Computed values

Calculations on a C atom (in C4F6; bonded to 2 F and C, and to Si of the surface) of reacted hexafluorobutadiene (inserted into a surface Ge-Si bond) on Si₀.₅Ge₀.₅(100) with every Si–Ge dimer saturated by OH (on Si) and H (on Ge), adjacent dimers in a row oppositely oriented (coverage 0.82 per nm²) with r2SCAN+rVV10 (remark: one random arrangement of the alloy; other products may be lower) yield a bonded C–F distance of 1.39 Å, a C-C bond distance of 1.53 Å, an interatomic distance of the C-Si bond (adsorbate to substrate) of 1.98 Å and a vertical offset Δz from the highest non-H atom of the pre-adsorption surface of 0.0 Å.